First-principles data

1. tetragonal HfK$_{4}$Se$_{4}$ (P4$_{2}$/nmc, No. 137): r²SCAN+rVV10 theoretical E$_{g}$^dir (with SOC) 3.22 eV
2. orthorhombic CaSr$_{3}$Sb$_{2}$S (Immm, No. 71): r²SCAN+rVV10 theoretical E$_{g}$^dir (with SOC) 1.29 eV
3. cubic AlGaAc$_{2}$O$_{6}$ (Fm-3m, No. 225): r2SCAN theoretical E$_{g}$^dir (with SOC) 4.60 eV
4. rhombohedral TlLi$_{2}$KF$_{6}$ (R3, No. 146): r2SCAN theoretical E$_{g}$^dir (with SOC) 3.60 eV
5. rhombohedral SiAsTe$_{3}$ (R-3, No. 148): r²SCAN+rVV10 theoretical E$_{g}$^dir (with SOC) 0.72 eV
6. rhombohedral Zr$_{6}$CI$_{12}$ (R-3, No. 148): r²SCAN+rVV10 theoretical E$_{g}$^dir (with SOC) 0.43 eV
7. monoclinic BiNaSi$_{2}$O$_{6}$ (C2/c, No. 15): r2SCAN theoretical E$_{g}$^dir (with SOC) 3.80 eV
8. TlYIn2I6 (R3): r²SCAN+rVV10 theoretical E$_{g}$^dir (with SOC) 2.59 eV
9. orthorhombic Ag$_{2}$TeS$_{3}$ (Cmc2$_{1}$, No. 36): r²SCAN+rVV10 theoretical E$_{g}$^dir (with SOC) 1.74 eV
10. LiTaFeGe (F-43m): r2SCAN theoretical E$_{g}$^dir (with SOC) 1.79 eV
11. orthorhombic CdRa$_{2}$Sb$_{2}$ (Ibam, No. 72): r²SCAN+rVV10 theoretical E$_{g}$^dir (with SOC) 0.70 eV
12. tetragonal PaRbO$_{2}$S (P4mm, No. 99): r2SCAN theoretical E$_{g}$^dir (with SOC) 2.17 eV
13. monoclinic HgNaKBr$_{4}$ (P2$_{1}$/m, No. 11): r²SCAN+rVV10 theoretical E$_{g}$^dir (with SOC) 2.64 eV
14. monoclinic SnZnSbAs (Cc, No. 9): r²SCAN+rVV10 theoretical E$_{g}$^dir (with SOC) 0.07 eV
15. trigonal HfHg$_{3}$Se$_{2}$F$_{6}$ (P-3m1, No. 164): r2SCAN theoretical E$_{g}$^dir (with SOC) 4.13 eV
16. monoclinic TlRb$_{2}$As (P2$_{1}$/m, No. 11): r²SCAN+rVV10 theoretical E$_{g}$^dir (with SOC) 0.68 eV
17. PbSn(PO4)2 (P21/c): r2SCAN theoretical E$_{g}$^dir (with SOC) 4.51 eV
18. triclinic SnZnRb$_{2}$Cl$_{6}$ (P1, No. 1): r²SCAN+rVV10 theoretical E$_{g}$^dir (with SOC) 3.66 eV
19. C7H9AuN4S2 (P-1): r²SCAN+rVV10 theoretical E$_{g}$^dir (with SOC) 2.84 eV
20. monoclinic KTaAs$_{2}$O$_{8}$ (C2/m, No. 12): r2SCAN theoretical E$_{g}$^dir (with SOC) 3.47 eV
21. monoclinic Be$_{2}$HgBaF$_{8}$ (C2/m, No. 12): r2SCAN theoretical E$_{g}$^dir (with SOC) 4.31 eV
22. triclinic C$_{11}$H$_{11}$IN$_{2}$O$_{2}$ (P-1, No. 2): r²SCAN+rVV10 theoretical E$_{g}$^dir (with SOC) 2.03 eV
23. zero-dimensional perovskite SnCs$_{4}$Br$_{6}$: r²SCAN+rVV10 theoretical E$_{g}$^dir (with SOC) 3.49 eV
24. TlCaSeI (R3m): r²SCAN+rVV10 theoretical E$_{g}$^dir (with SOC) 2.64 eV
25. triclinic Hg$_{2}$SiF$_{6}$ (P-1, No. 2): r²SCAN+rVV10 theoretical E$_{g}$^dir (with SOC) 3.32 eV
26. monoclinic Os$_{2}$AsP$_{3}$ (Pm, No. 6): r2SCAN theoretical E$_{g}$^dir (with SOC) 1.07 eV
27. monoclinic YPb$_{2}$KI$_{8}$ (P2/m, No. 10): r²SCAN+rVV10 theoretical E$_{g}$^dir (with SOC) 2.20 eV
28. RbTaSBr4 (C2): r²SCAN+rVV10 theoretical E$_{g}$^dir (with SOC) 2.34 eV
29. triclinic In$_{2}$Sb$_{2}$O$_{5}$Cl$_{2}$ (P-1, No. 2): r²SCAN+rVV10 theoretical E$_{g}$^dir (with SOC) 3.56 eV
30. monoclinic In$_{3}$Tl$_{2}$NaI$_{6}$ (C2/m, No. 12): r²SCAN+rVV10 theoretical E$_{g}$^dir (with SOC) 1.72 eV
31. monoclinic CaSbF$_{5}$ (P2$_{1}$/c, No. 14): r2SCAN theoretical E$_{g}$^dir (with SOC) 4.90 eV
32. Pa2H4Te3 (C2/m): r2SCAN theoretical E$_{g}$^dir (with SOC) 0.57 eV